Calculated properties

| compound | symmetry | method | result |
|---|---|---|---|
| orthorhombic SnLa3O | Cmmm, #65 | r²SCAN+rVV10 | mean atoms-in-molecules (AIM) basin volume for La 25.5 Å3; mean atoms-in-molecules (AIM) basin volume for Sn 41.1 Å3; mean atoms-in-molecules (AIM) basin volume for O 12.4 Å3 |
| rhombohedral LaLiNa2Br6 | R3, #146 | r²SCAN+rVV10 | mean atoms-in-molecules (AIM) basin volume for Na 9.6 Å3; mean atoms-in-molecules (AIM) basin volume for Li 4.1 Å3; mean atoms-in-molecules (AIM) basin volume for La 21.7 Å3; mean atoms-in-molecules (AIM) basin volume for Br 41.9 Å3 |
| rhombohedral Sn4V6Sc | R-3m, #166 | DFT-r2SCAN | mean atoms-in-molecules (AIM) basin volume for Sc 12.2 Å3; mean atoms-in-molecules (AIM) basin volume for V 13.1 Å3; mean atoms-in-molecules (AIM) basin volume for Sn 25.4 Å3 |
| tetragonal Pt5MgSi | P4/mmm, #123 | DFT-r2SCAN | mean atoms-in-molecules (AIM) basin volume for Mg 5.0 Å3; mean atoms-in-molecules (AIM) basin volume for Pt 19.1 Å3; mean atoms-in-molecules (AIM) basin volume for Si 7.3 Å3 |